Task: estimate the r2SCAN+rVV10 result for the reaction [C2H3O2]* + MoOF4 → F* + [C2H3O2]MoOF3* at a full inhibitor layer of acetic acid (bound by AcOH → C2H3O2* + ½ H2; 7.4 per nm²) on bare (110) face of tungsten (simulation cell cross-section 1.48 nm²) (remark: not checked against measurements; a higher saddle may lie on the way; from a constrained structure, not a true saddle).
Answer: ΔE_TS (vs. separated reactants) 1.10 eV

Q: What does rev-vdW-DF2 give for the reaction Ru(cyclo[CCHCHCHCHCH])(tmm)* → Ru(tmm)* + cyclo[CCHCHCHCHCH]* on Ru(0001) (tmm: trimethylenemethane) (remark: this method missed its lab check)?
A: The reaction barrier measured from the adsorbed reactant is 0.81 eV.

Q: What does ωB97M-V//PBE0-D3(BJ) give for the gas-phase reaction SiCl3I → SiCl3 + I?
A: The Δ_rH(298 K) is 294.8 kJ mol⁻¹.

Task: estimate the HSE06 result for monoclinic P21/c ZrO2 with 6.25% Sc substitution on the cation sublattice and, on the O sublattice, 1.56% charge-compensating plus 3.12% uncompensated vacancies (unstressed, disorder represented by a single Zr30Sc2O61 quasirandom cell) (remark: not checked against measurements).
Answer: theoretical energy gap (counting any defect levels) 1.48 eV

Q: What does RPBE//rev-vdW-DF2 give for the surface reaction CCHCHCCHO_ads → CHCHCCHO_ads + C_ads over Ir(111)?
A: The reaction barrier measured from the adsorbed reactant is 1.14 eV.

Task: estimate the PBE0-D3(BJ)//ωB97X-D3(BJ) result for the gas-phase dissociative ionization e⁻ + RuI3 → RuI2⁺ + I + 2 e⁻ (remark: not checked against measurements; includes a large, rough spin-orbit shift; a ground state's spin is unsure).
Answer: thermodynamic threshold energy at 0 K 10.42 eV

Q: What does r2SCAN on r2SCAN+rVV10 geometries give for a C atom (bonded to 2 H, O and C) of intact adsorbed BuOH on adsorbate-free Cu (111) facet (at a coverage of 1.14/nm²)?
A: The ground-state partial charge on C from Bader analysis is 0.45 e, the Bader charge on C in the core-hole state, including the charge of the hole is -0.63 e and the Bader electron gain ΔN of the adsorbate in response to core ionization (overestimates the transferred charge) is 0.39.

Task: estimate the LAK ΔSCF on r2SCAN geometries result for a Zn atom (with a share of the trapped electrons; neighbours O at 1.89, 1.94 and 2.07 Å; nearest metal In at 2.50 Å; 3.5 Å from the defect) at interstitial H (charge -1; as a hydroxyl; nearest metals Ga at 2.5 Å, Zn at 2.6 Å, Ga at 2.6 Å, In at 2.8 Å and Ga at 3.0 Å) in amorphous InGaZnO4 quenched at 270 K/ps (remark: not checked against measurements; a learned potential made the glass; metals trap two of the electrons, and in HSE06 such forms are almost never as stable as charge +1; includes a lasting rearrangement of the glass; without the cell's charged background, about 0.2 eV higher per unit of positive charge).
Answer: Zn 2p core-level shift (CLS) from the mean Zn binding energy in the pristine film -0.47 eV